DFT results

K2PdBr6 (space group I4/m) was studied in r2SCAN+rVV10, where its enthalpy of formation equals -1.11 eV per atom.
NbTc₂Si (space group Fm-3m) was studied in DFT (PBE), where its enthalpy of formation equals -0.43 eV per atom.
Within r2SCAN+rVV10, YRh3Si2 (space group P6/mmm) is found to have an enthalpy of formation of -1.08 eV per atom.
YbCoIn5 (space group P4/mmm) was studied in r2SCAN meta-GGA, where its enthalpy of formation equals -0.28 eV per atom.